Calculated properties

## YMgScZrO6 in R3
DFT (r2SCAN) results
V/N: 12.2 Å3/atom